Task: estimate the B3LYP-D4/C-PCM result for the third transition state in the aqueous cleavage of the Si-Si bond of SiH2(OH)-SiH3 (a cluster model of silicon) by HF (3 further explicit waters, etchant at 1 mol/L, associative path; at this point: 3 H transfers).
Answer: silicon–silicon separation along the bond to the leaving group 4.103 angstrom and unsigned wavenumber of the imaginary mode 511 cm^-1